Calculated properties

[GGA-PBE] Cr3B2Ge (P63/mmc, #194): mean atomic volume = 10.7 Å^3/atom
[r²SCAN] MgSiN2 (R-3m, #166) (remark: doubtful: it includes the strain energy of another functional's geometry): ΔHf = -1.08 eV atom⁻¹
[GGA-PBE] GeS, 2D sheet, +0.5% biaxial strain in its plane: avg. NN distance rNN = 2.422 Å, thickness between the outermost atoms = 2.559 Å, shortest S–neighbor distance in the first coordination shell = 2.422 Å, maximum distance from S to its first-shell neighbors = 2.475 Å
[r²SCAN] IrWO5 (Amm2): near-Fermi-level density of states (DOS, window half-width ≈ 0.2 eV) = 0.229 states/eV per atom